HSE06 run on Ag9 Ga1 In2 in P4/mmm, Inᵢ⁰, 24-atom cell, chemical potentials of the pure elements (remark: doubtful: it includes the strain energy of another functional's geometry) finished: energy of formation = 3.60 eV
HISS run on In4P3As in P3m1, (11-20) surface, 6.3 Å film finished: ionization potential (IP) = 6.04 eV
N12 run on As4 Ga4 In1 Sb1 in Imm2 finished: computed VBM–CBM gap = 0.00 eV
rVV10 run on Pt1 S4 Se4 Sn3 in Pm, Oᵢ⁰, 24 atoms per supercell finished: computed width of the largest electronic gap close to EF = 0.464 eV, computed highest occupied to lowest unoccupied eigenvalue gap = 0.464 eV